Calculated properties

rev-vdW-DF2//r2SCAN+rVV10 run on hydroxylated m-ZrO2(-111), bridging OH coverage 4.5 nm⁻², reaction Ru(acac)2(CO)2 → Ru(acac)(CO)2* + acac* (Ru(acac)2(CO)2 = bis(acetylacetonato)dicarbonylruthenium), supercell area of 1.33 nm² (remark: r2SCAN+rVV10 missed its lab check on barriers; a higher saddle may lie on the way) finished: transition-state energy (relative to the separated reactants) = -0.29 eV
optB88-vdW//r2SCAN+rVV10 run on bare Mo(110) surface, reaction Si(OH)(OtBu)3 → Si(OH)(OtBu)2* + OtBu* (Si(OH)(OtBu)3 = tris(tert-butoxy)(hydroxy)silane) at a full inhibitor layer of butanethiol (bound by BuSH → C4H9S* + ½ H2; 5.9 per nm²), less one molecule per cell,, supercell area of 1.54 nm² (remark: not checked against measurements; a structure isn't fully relaxed; a surface atom is drawn up, over an unknown barrier; from a constrained structure, not a true saddle; the inhibitors move aside, over an unknown barrier) finished: transition-state energy (relative to the separated reactants) = 7.33 eV, activation barrier (from the adsorbed state) = 8.37 eV, shift of the transition-state energy by the inhibitor (inhibited less uninhibited surface, each at its best site) = 8.84 eV
optB88-vdW//r2SCAN+rVV10 run on bare W(110), reaction MoF6 → MoF5* + F* at a full inhibitor layer of ethanol (bound by EtOH → C2H5O* + ½ H2; 6.7 per nm²), less one molecule per cell,, 1.48 nm² cell (remark: not checked against measurements; from a constrained structure, not a true saddle; the inhibitors move aside, over an unknown barrier; the reference layer relaxed to a lower form; the top may be a constrained point on the way into the layer) finished: transition-state energy (relative to the separated reactants) = -0.70 eV, shift of the transition-state energy by the inhibitor (inhibited less uninhibited surface, each at its best site) = 2.00 eV
HSE06-D3(BJ)//r2SCAN+rVV10 run on a-SiO2 slab with 4.1 surface OH per nm², reaction Mo(CO)6 → Mo(CO)5* + CO at a full inhibitor layer of (dimethylamino)dimethyl(octyl)silane (bound by SiMe2(nOct)(NMe2) + H* → SiC10H23* + C2H7N; 2.8 per nm²), supercell area of 1.45 nm² (remark: not checked against measurements; a higher saddle may lie on the way; an unconfirmed saddle; one patch of a glass that a learned potential made; the slab has a lower form) finished: transition-state energy (relative to the separated reactants) = 2.24 eV, activation barrier (from the adsorbed state) = 3.03 eV, shift of the transition-state energy by the inhibitor (inhibited less uninhibited surface, each at its best site) = 1.98 eV
rev-vdW-DF2//r2SCAN+rVV10 run on bare Ru(0001), reaction [C4H9S]* + TiI4 → I* + [C4H9S]TiI3 at a full inhibitor layer of butanethiol (bound by BuSH → C4H9S* + ½ H2; 5.7 per nm²), 1.57 nm² cell (remark: not checked against measurements; a higher saddle may lie on the way; an inhibitor lifts off the surface, over an unknown barrier; includes a rearrangement of the surface; the top may be a constrained point on the way into the layer) finished: transition-state energy (relative to the separated reactants) = 2.06 eV
r2SCAN+rVV10 run on bare Cu(111) surface, reaction [C5H4N]* + Ru(PhEt)(Et-chd) → [C5H4N]Ru(PhEt)* + Et-chd (Ru(PhEt)(Et-chd) = (1-ethyl-1,4-cyclohexadiene)(ethylbenzene)ruthenium) at a full inhibitor layer of pyridine (bound by pyridine → C5H4N* + ½ H2; 4.7 per nm²), supercell area of 1.48 nm² (remark: not checked against measurements; a surface atom is drawn up, over an unknown barrier; from a constrained structure, not a true saddle) finished: transition-state energy (relative to the separated reactants) = 3.15 eV, activation barrier (from the adsorbed state) = 3.86 eV
HSE06-D3(BJ)//r2SCAN+rVV10 run on unpassivated a-Al2O3 slab without adsorbates, reaction Ru(tmm)(CO)3 → Ru(tmm)(CO)2* + CO (Ru(tmm)(CO)3 = tricarbonyl(trimethylenemethane)ruthenium) at a full inhibitor layer of aniline (bound by aniline → C6H6N* + H*; 2.7 per nm²), supercell area of 1.11 nm² (remark: not checked against measurements; an unconfirmed saddle; one patch of a glass that a learned potential made) finished: transition-state energy (relative to the separated reactants) = 1.71 eV, activation barrier (from the adsorbed state) = 2.79 eV, shift of the transition-state energy by the inhibitor (inhibited less uninhibited surface, each at its best site) = 1.82 eV
optB88-vdW//r2SCAN+rVV10 run on disordered RuO2 layer on Ru(0001), with 3.8 OH per nm² (a model of ruthenium's native oxide), reaction Ru(chd)(CO)3 → RuC9H8O3* (in which its C bonds to the surface's O; Ru(chd)(CO)3 = tricarbonyl(1,3-cyclohexadiene)ruthenium), supercell area of 1.57 nm² (remark: r2SCAN+rVV10 missed its lab check on barriers; its electronic state is in doubt; one patch of a glass that a learned potential made) finished: transition-state energy (relative to the separated reactants) = -0.79 eV
optB88-vdW//r2SCAN+rVV10 run on clean TiN(100), reaction SiH3(NSi2H6) → SiH3* + NSi2H6* at a full inhibitor layer of aniline (bound by aniline → C6H6N* + ½ H2; 4.5 per nm²), less one molecule per cell,, supercell area of 1.78 nm² (remark: not checked against measurements; the top may be a constrained point on the way into the layer) finished: transition-state energy (relative to the separated reactants) = -0.57 eV, shift of the transition-state energy by the inhibitor (inhibited less uninhibited surface, each at its best site) = 1.03 eV
optB88-vdW//r2SCAN+rVV10 run on a-HfO2 slab with 6.7 surface OH per nm², reaction O-H* + HfCp(NMe2)3 → O-Hf(C5H5)(NMe2)2* + HNMe2 (HfCp(NMe2)3 = (cyclopentadienyl)tris(dimethylamido)hafnium) at a full inhibitor layer of 1-octanethiol (bound by OctSH + OH* → C8H17S* + H2O; 4.2 per nm²), less one molecule per cell,, supercell area of 1.19 nm² (remark: not checked against measurements; a surface atom is drawn up, over an unknown barrier; one patch of a glass that a learned potential made; the top may be a constrained point on the way into the layer) finished: transition-state energy (relative to the separated reactants) = 0.94 eV, shift of the transition-state energy by the inhibitor (inhibited less uninhibited surface, each at its best site) = 2.67 eV
r2SCAN+rVV10 run on wurtzite-type CoO(0001) surface with a bridging OH coverage of 5.7 nm⁻² (model of the native oxide of Co), reaction [C4H9S]* + Ru(tmm)(CO)3 → [C4H9S]Ru(tmm)(CO)2* + CO (Ru(tmm)(CO)3 = tricarbonyl(trimethylenemethane)ruthenium) at a full inhibitor layer of butanethiol (bound by BuSH + OH* → C4H9S* + H2O; 5.7 per nm²), supercell area of 1.40 nm² (remark: not checked against measurements; from a constrained structure, not a true saddle) finished: transition-state energy (relative to the separated reactants) = 5.92 eV, activation barrier (from the adsorbed state) = 6.30 eV
optB88-vdW//r2SCAN+rVV10 run on amorphous Si3N4, surface groups: 4.3 NH2/nm² + 4.3 NH/nm², reaction [C8H17O3P]H* + Ru(EtCp)2 → [C8H17O3P]Ru(EtCp)* + EtCpH (Ru(EtCp)2 = bis(ethylcyclopentadienyl)ruthenium) at a full inhibitor layer of octylphosphonic acid (bound by OctPO3H2 + NH2* → PC8H18O3* + NH3; 4.3 per nm²), supercell area of 1.16 nm² (remark: not checked against measurements; from a constrained structure, not a true saddle; its edge-sharing tetrahedra may be unusually reactive; one patch of a glass that a learned potential made; the slab has a lower form) finished: transition-state energy (relative to the separated reactants) = 7.05 eV, activation barrier (from the adsorbed state) = 7.87 eV
r2SCAN+rVV10 run on clean NiAl(110), reaction [C4H9S]* + Hf(NMe2)4 → NMe2* + [C4H9S]Hf(NMe2)3 (Hf(NMe2)4 = tetrakis(dimethylamido)hafnium) at a full inhibitor layer of butanethiol (bound by BuSH → C4H9S* + ½ H2; 6.5 per nm²), less one molecule per cell,, supercell area of 0.92 nm² (remark: not checked against measurements; a lower path may exist; a surface atom is drawn up, over an unknown barrier; an inhibitor lifts off the surface, over an unknown barrier; from a constrained structure, not a true saddle; the reference layer relaxed to a lower form) finished: transition-state energy (relative to the separated reactants) = 2.71 eV, activation barrier (from the adsorbed state) = 3.56 eV
optB88-vdW//r2SCAN+rVV10 run on bare C54-TiSi2(001), reaction C2H3O2* + H2O → AcOH + OH* at a full inhibitor layer of acetic acid (bound by AcOH → C2H3O2* + H*; 3.2 per nm²), 1.57 nm² cell (remark: r2SCAN+rVV10 missed its lab check on layers' densities and losses; the slab has a lower form) finished: transition-state energy (relative to the separated reactants) = -0.15 eV, reaction energy (from the separated reactants to the adsorbed products) = -0.34 eV, reaction energy (from the separated reactants to the separated products) = 1.08 eV, desorption energy of the gaseous product = 1.42 eV
r2SCAN+rVV10 run on Cu2O(100) with bridging OH at an areal density of 5.6/nm², standing in for copper's native oxide, reaction HfCl4 → HfCl4* (between the inhibitors) at a full inhibitor layer of 3-hexyne (bound by hexyne + H* → C6H11*; 2.8 per nm²), supercell area of 1.43 nm² (remark: not checked against measurements; a lower path may exist; the top may be a constrained point on the way into the layer) finished: transition-state energy (relative to the separated reactants) = -0.13 eV, activation barrier (from the adsorbed state) = 1.37 eV
rev-vdW-DF2//r2SCAN+rVV10 run on bare NiSi(010), in the setting Pnma, whose b is the shortest axis, reaction Ru(tmm)(CO)3 → Ru(tmm)(CO)2* + CO* (Ru(tmm)(CO)3 = tricarbonyl(trimethylenemethane)ruthenium) at a full inhibitor layer of butanethiol (bound by BuSH → C4H9S* + H*; 4.4 per nm²), 1.13 nm² cell (remark: not checked against measurements; the slab has a lower form) finished: transition-state energy (relative to the separated reactants) = 1.70 eV, activation barrier (from the adsorbed state) = 2.19 eV, shift of the transition-state energy by the inhibitor (inhibited less uninhibited surface, each at its best site) = 2.85 eV, reaction energy (from the separated reactants to the adsorbed products) = 1.36 eV
optB88-vdW//r2SCAN+rVV10 run on bare Co(0001), reaction [C4H9O3P]H* + MoCl5 → [C4H9O3P]MoCl4* + HCl at a full inhibitor layer of butylphosphonic acid (bound by BuPO3H2 → PC4H10O3* + ½ H2; 5.4 per nm²), 1.47 nm² cell (remark: not checked against measurements; from a constrained structure, not a true saddle) finished: transition-state energy (relative to the separated reactants) = 4.27 eV
RPBE//r2SCAN+rVV10 run on bare Pt(111) surface, reaction Ru(cymene)(chd) → C16H21Ru* + H* (by C-H scission; Ru(cymene)(chd) = (1,3-cyclohexadiene)(p-cymene)ruthenium), supercell area of 1.07 nm² (remark: r2SCAN+rVV10 missed its lab check on barriers; a higher saddle may lie on the way; crowded by its periodic images; its electronic state is in doubt) finished: transition-state energy (relative to the separated reactants) = 1.79 eV